Calculated properties

ordered GeTe0.75S0.25(11-1) surface [P2/c] by r²SCAN+rVV10 => surface energy 0.3 J/m2
NaCl-type tin(II) selenide(311) surface by r²SCAN+rVV10 => surface energy 0.3 J/m2
Li3Ni4SbO8(22-1) surface [C2/m] by r²SCAN+U (remark: may be polar) => surface energy 1.7 J/m2
Ba2Zn6Ge3 [P-62m], (21-30) surface by r2SCAN (remark: perhaps lowered by a distortion) => surface energy 0.7 J/m2
Ti2ReIn(001) surface [P4/mmm] by r2SCAN => surface energy 1.4 J/m2
V3GaC [Cmcm], (001) surface by r2SCAN => surface energy 2.5 J/m2
Pd3Te4 [R-3m], (0001) surface by vdW-DF-cx => surface energy 0.4 J/m2
Zr4SiN2(023) surface [Cmcm] by PBEsol => surface energy 2.0 J/m2
ordered Hf0.25Zr0.75(11-21) surface [P6/mmm] by r2SCAN => surface energy 1.9 J/m2
HfZrN(120) surface [Pmn21] by r2SCAN => surface energy 2.5 J/m2
ordered CaSe0.5S0.5(10-14) surface [R-3m] by r²SCAN+rVV10 => surface energy 0.6 J/m2
CuHg2GaSe4(001) surface [I-42m] by r2SCAN => surface energy 0.2 J/m2
YSb3S6 [P21/m], (10-1) surface by r²SCAN+rVV10 => surface energy 0.3 J/m2
Sr2AlSbO6 [Fm-3m], (210) surface by r²SCAN+rVV10 => surface energy 1.7 J/m2
CaCu2O4(211) surface [I41/a] by r2SCAN (remark: may be polar) => surface energy 1.4 J/m2
PbTi7O16(012) surface [P1] by r2SCAN => surface energy 0.9 J/m2
columbite-type cadmium metaniobate(311) surface by r²SCAN+rVV10 (remark: perhaps lowered by a distortion) => surface energy 1.2 J/m2
TiNbOs [Cmcm], (111) surface by r2SCAN => surface energy 3.0 J/m2
Y3MgO [Pm-3m], (221) surface by r²SCAN+rVV10 => surface energy 1.3 J/m2
Ta3Al2Si4 [C2], (001) surface by r2SCAN => surface energy 2.2 J/m2
Heusler Cu2ZrAl [Fm-3m], (311) surface by r2SCAN => surface energy 1.9 J/m2
Ca2Pd2Sb [C2/c], (11-1) surface by r2SCAN => surface energy 0.9 J/m2
Sc3RuSi3(001) surface [Pnma] by r²SCAN+rVV10 => surface energy 1.7 J/m2
Zr6O(121) surface [P2221] by r2SCAN => surface energy 1.9 J/m2